DFT results

ordered Hf$_{0.75}$Zr$_{0.25}$O$_2$ (No. 38), (001) biaxial strain, ε = +2%; GW (G0W0@HSE06); computed minimum direct band gap 6.260 eV
HfFePd6 (P4/mmm), on the lattice of HfTiPd6; DFT-PBEsol; net spin moment 0.54 μB/atom